Calculated properties

We ran PBEsol on rescaled r2SCAN geometries on the Cu-Cl pair (Cu on Mo's site and Cl on Mo's site) in Mo (Im-3m) (108-site supercell, 2.87 Å apart, on lattice sites 3.15 Å apart, sharing 4 host neighbours) (remark: the same calculation in r2SCAN missed its lab check on indium's pairs in Cu and Ag) and found that its E$_{bind}$ (> 0 attractive, < 0 repulsive) is 0.394 eV.
When N on the O site complexed with N on the O site in HZO (Pc) (polar orthorhombic phase, Hf and Zr in alternate (001) planes, charge +1, spin 1/2, on the O site with 1 Hf and 2 Zr at a mean 2.11 Å and the O site with 1 Hf and 2 Zr at a mean 2.11 Å, about C1 symmetry, nucleus: N with 1 N at 1.36 Å, 1 Zr at 2.06 Å and 1 Hf at 2.16 Å, part of the defect and with the most spin) is calculated with HSE, the smallest-magnitude principal value of the ¹⁴N hyperfine tensor is -7.18 MHz, the ¹⁴N principal hyperfine coupling constant (middle by magnitude) is -8.85 MHz, the ¹⁴N hyperfine A-tensor eigenvalue with the largest absolute value is 75.1 MHz and the part of the ¹⁴N hyperfine constant a$_{iso}$ due to core-electron spin polarization is -27.8 MHz.
When Tc at a substitutional site in diamond (carbon) (charge 0, spin 1/2, about D2d symmetry, nucleus: Tc with 12 C at 1.83 to 2.59 Å, part of the defect and with the most spin) is calculated with r2SCAN on HSE06 geometries (remark: transition-metal guests' couplings missed their lab check; the orbital term is left out, and may be large), the a$_{iso}$ for technetium-99 is -186 MHz and the ⁹⁹Tc dipolar hyperfine constant b (A∥ = a + 2b) is 103 MHz.
We ran DFT-LDA on rock-salt ZnO with 8.33% In substitution and 4.17% compensating cation vacancies (both per cation site) (0 GPa, Zn$_{42}$In$_4$O$_{48}$ quasirandom supercell, single configuration) (remark: the same calculation in HSE06 missed its lab check) and found that its calculated energy band gap (counting any defect levels) is 0.9 eV.